{"compound": "SiClF2* → SiF2* + Cl* step on the Si-terminated RhSi(011) slab (MnP prototype, axes b < a < c)", "method": "r²SCAN+rVV10//rev-vdW-DF2", "remark": "the same calculation in rev-vdW-DF2 missed its lab check; no saddle was found on the path", "energy barrier of the proposed pathway from the adsorbed reactant [eV]": 0.01}